Simulation summary

Crystal	Symmetry	System	Method	Defect formation energy [eV]
Sc$_{4}$InAlN$_{6}$ (scandium indium aluminum nitride)	Pmm2	neutral vacant nitrogen site (Va$_{N}$) (site 2 of 6), 48-site supercell, all Δμ = 0 relative to the elemental phases	PET-OMAD-S (machine-learned potential)	3.96
MgCd$_{3}$Zn$_{2}$O$_{6}$ (magnesium cadmium zinc oxide)	R3	neutral vacant cadmium site (Va$_{Cd}$), 24-site supercell, all Δμ = 0 relative to the elemental phases	r2SCAN+D4	5.55